- rubidium lead yttrium fluoride (RbPbYF6) [P-6, hexagonal]: r2SCAN cell volume per atom 14.8 Å³/atom
- osmium zinc boride (Os9Zn2B8) [R3m, rhombohedral]: PBE cell volume per atom 11.2 Å³/atom
- calcium osmium silicide (CaOs2Si2) [I4/mmm, tetragonal]: r2SCAN+rVV10 cell volume per atom 16.8 Å³/atom
- W7Co6 [R-3m]: PBE cell volume per atom 13.3 Å³/atom